1. monoclinic Co-Au-Cu-Sn compound CoAu3Cu2Sn6(100) surface (space group No. 12), t_film = 13.0 Å: DFT-r2SCAN D(E) averaged from about 0.2 eV below to about 0.2 eV above EF 0.479 states/eV per atom
2. tetragonal Mo-Cu compound MoCu (space group No. 123): DFT (LDA) D(E) averaged from about 0.2 eV below to about 0.2 eV above EF 0.664 states/eV per atom, average Fermi velocity 5.877 10⁵ m/s
3. tetragonal Cs2Sr2AsBi (space group No. 99), neutral arsenic self-interstitial, 24-atom host supercell: DFT-PBEsol total spin magnetic moment of the cell 1 Bohr magnetons, largest on-site spin moment 0.175 Bohr magnetons
4. orthorhombic Ga5Sb3Se3 (space group No. 25): mTASK calculated VBM–CBM gap 0.95 eV